{"formula": "PtRh3", "sg": "Pm-3m", "xc": "r2SCAN+SOC", "N(E) within ~0.2 eV of E_F [states/eV per atom]": 1.435, "average Fermi velocity [10⁵ m/s]": 4.027}
{"formula": "intermetallic TaTiRu3", "sg": "Cmcm, orthorhombic", "xc": "r²SCAN", "cell volume per atom [Å³/atom]": 15.0}